Simulation summary

Calculations on tetragonal BiSO [I4/mmm] with r²SCAN yield a volume of 18.9 Å3/atom. Calculations on rhombohedral Mo₄V [R3̄m] with GGA-PBEsol yield a volume of 14.8 Å3/atom. Calculations on orthorhombic Ni₄La₆N₆SbP₃ [Amm2] with PET-OMat-S (machine-learned potential) yield a volume of 16.4 Å3/atom. Calculations on monoclinic ordered Mg₀.₇₅Zn₀.₂₅O [Cm] with MACE-MPA-0 (machine-learned potential) yield a volume of 12.2 Å3/atom. Calculations on triclinic ordered BeGe₀.₅Si₀.₅AsP [P1] with GGA-PBEsol yield a volume of 18.1 Å3/atom. Calculations on KGeH3 [P21/m] with r²SCAN yield a volume of 16.8 Å3/atom. Calculations on tetragonal Ag₄Au₄Pt [I4/mmm] with GGA-PBEsol yield a volume of 16.6 Å3/atom. Calculations on Mg2HgZnSe4 [I-42m] with HSE yield a volume of 26.2 Å3/atom. With PET-MAD-S 1.6 (machine-learned potential), we obtain for Al7GaN4P4 [P1] a volume of 14.8 Å3/atom. Calculations on monoclinic Al₃Ca₂Se₆ [C2/m] with r2SCAN+D3(BJ)-ATM yield a volume of 22.8 Å3/atom. Calculations on BaSr5Ti4O14 [Cmmm] with SevenNet-0 (machine-learned potential) yield a volume of 13.5 Å3/atom. With r²SCAN, we obtain for cubic AgNi₄S₈ [F4̄3m] a volume of 17.3 Å3/atom.